DFT results

[r2SCAN] BeLi2O2 in Pna21: K0 = 115 GPa